First-principles data

We ran DFT-r2SCAN on the (100) PbSnS<sub>2</sub> surface [Pmmn] (film 4.1 angstroms in thickness) (remark: doubtful: it includes the strain energy of another functional's geometry) and found that its E<sub>surf</sub> is 0.10 J m-2.
When AgCu7 [P4/mmm] is calculated with DFT-HSE06 (remark: doubtful: it includes the strain energy of another functional's geometry), the formation energy from the elements is 0.05 eV per atom.
When Br substituting for Se (next to 2 Cu and 3 Sc) in ScCuSe<sub>2</sub> [P2/m] (doped with 6.25% bromine) is calculated with MS1, the calculated widest band gap in the vicinity of the Fermi level is 0.651 eV and the calculated E<sub>LUMO</sub> − E<sub>HOMO</sub> is 0.000 eV.
We ran TASK on rhombohedral perovskite lanthanum chromite (remark: not the ground state) and found that its highest spin moment of any atom is 2.969 Bohr magnetons. As measured, LaCrO3 (perovskite, Pnma) has an ordered moment of 2.8 μB (for Cr).